First-principles data

Task: estimate the DFT (r2SCAN) result for BaPd3In2 [P6/mmm].
Answer: bulk modulus 87 GPa

Q: What does DFT (r2SCAN) give for the (201) facet of Cu$_3$NbTe$_2$S$_2$ [Cmm2, no. 35] (remark: may be polar)?
A: The surface energy is 0.58 J/m2.

Task: estimate the DFT (r2SCAN) result for RhAsPo [P2$_1$3, no. 198].
Answer: volume 21.1 Å³/atom

Q: What does DFT (r2SCAN) give for the (011) surface of Ti8Rh7Al15 [Imm2]?
A: The surface energy is 2.08 J/m2.

Task: estimate the r²SCAN+rVV10 result for the (100) surface of K2BaSnTe4 [I-42m].
Answer: ionization energy 5.44 eV

Task: estimate the DFT (r2SCAN) result for Mo2NiP [P21/m].
Answer: net moment 0.00 μB/atom

Task: estimate the DFT (r2SCAN) result for the (11-20) surface of Ta2V3Os [R-3m].
Answer: work function 3.94 eV

Task: estimate the r²SCAN+U+rVV10 result for LiMnI$_3$ [C2/m, no. 12].
Answer: density 4.13 g/cm³ and energy above competing phases 57 meV/atom

Q: What does hybrid DFT (HSE06) give for lead polonide [Fm-3m, no. 225]?
A: The calculated least direct gap is 0.67 eV.

Q: What does r²SCAN+rVV10 give for PaFeSb$_2$ [P4/nmm, no. 129]?
A: The volume is 22.0 Å³/atom.

Q: What does QSGW with the vertex give for GaO [Imm2]?
A: The band gap by QSGW with the vertex is 4.11 eV and the least direct gap by QSGW with the vertex is 4.16 eV.

Task: estimate the DFT (r2SCAN) result for TaRhP [Pnma, no. 62].
Answer: energy of formation -0.85 eV/atom

Q: What does a hydrogen-like model (on r²SCAN's band mass) give for the point defect Clᵢ in stannite Cu₂HgSnTe₄ (remark: a hydrogen-like estimate)?
A: The defect's donor level, below the conduction-band bottom is 0.01 eV and the defect's deepest level, from the nearer band edge is 0.01 eV.

Task: estimate the r²SCAN+rVV10 result for Sr$_4$GeAs$_4$ [P-43n, no. 218].
Answer: density 4.59 g/cm³, energy above competing phases -30 meV/atom and cohesive energy 3.87 eV/atom

Q: What does DFT (r2SCAN) give for AgBi$_5$Nb$_4$O$_{18}$ [Cm, no. 8]?
A: The energy of formation is -2.09 eV/atom.

Task: estimate the band alignment in G0W0 (on r²SCAN's bands) result for the (210) facet of MgAl$_2$SiN$_4$ [Pmn2$_1$, no. 31].
Answer: ionisation energy by G0W0 7.51 eV and electron affinity by G0W0 1.07 eV

Q: What does DFT (r2SCAN) give for the (221) surface of Cu2CdGeSe3S [Cm]?
A: The semilocal ionisation energy is 5.20 eV and the semilocal electron affinity is 4.87 eV.

Task: estimate the r²SCAN+rVV10 result for ScCo$_2$Ga$_3$ [Cmcm, no. 63].
Answer: shear modulus 56 GPa and Young's modulus 144 GPa

Task: estimate the DD-RSH-CAM with spin-orbit coupling result for chalcopyrite AgInS2 [I-42d].
Answer: calculated excess of the least direct gap over the band gap by DD-RSH-CAM 0.00 eV

Q: What does DFT (r2SCAN) give for Cr$_3$AlB$_4$ [Pmmm, no. 47] (remark: the magnetic order is undecided)?
A: The net moment is 0.00 μB/atom.

Q: What does r²SCAN+rVV10 give for the (010) surface of AgMgGaTe3 [Cm]?
A: The semilocal electron affinity is 4.39 eV and the semilocal ionisation energy is 4.99 eV.

Task: estimate the DFT (r2SCAN) result for Ag$_4$Ir$_3$Re(SO$_4$)$_8$ [P-1, no. 2] (remark: the magnetic order is undecided).
Answer: largest atomic moment 1.04 μB, magnetisation 0.04 T and lead of parallel spins over the best other order 0.0 meV per magnetic atom

Task: estimate the DFT (r2SCAN) result for BaCoSi$_2$ [Pmmn, no. 59].
Answer: shear modulus 33 GPa and Young's modulus 86 GPa

Task: estimate the DFT (r2SCAN) result for GdZnIn [P6$_3$/mmc, no. 194].
Answer: net moment 2.51 μB/atom

Q: What does hybrid DFT (HSE06) give for InSbTe$_3$ [R3m, no. 160]?
A: The calculated band gap is 0.29 eV.

Task: estimate the DFT-PBEsol result for Ba$_3$CaZn$_2$ [P4mm, no. 99].
Answer: volume 37.0 Å³/atom

Q: What does DFT-PBEsol give for Ba$_4$InSbO$_8$ [Cmmm, no. 65]?
A: The density is 6.64 g/cm³ and the energy above competing phases is -60 meV/atom.

Q: What does hybrid DFT (HSE06) give for Sr2TeS [P4/mmm]?
A: The calculated band gap is 2.72 eV.

Task: estimate the r²SCAN+rVV10 result for ZrBr$_2$Cl$_2$ [P2/c, no. 13].
Answer: density 3.54 g/cm³, energy above competing phases -2 meV/atom and cohesive energy 4.16 eV/atom

Task: estimate the r²SCAN+U+rVV10 result for NiMn$_3$O$_8$ [R-3m, no. 166].
Answer: volume 10.3 Å³/atom

Q: What does r²SCAN+rVV10 give for Ba$_8$Sb$_4$H$_2$O [I4/mmm, no. 139]?
A: The bulk modulus is 37 GPa.

Q: What does r²SCAN+rVV10, against HSE06's band edges give for Zr on As's site in As16S17 [P1]?
A: The defect's donor level, below the conduction-band bottom is 1.65 eV, the defect's acceptor level, above the valence-band top is 1.30 eV, the defect's deepest level, from the nearer band edge is 1.23 eV, the peak of the defect's emission is 0.88 eV and the defect's classical barrier to capture is 0.46 eV.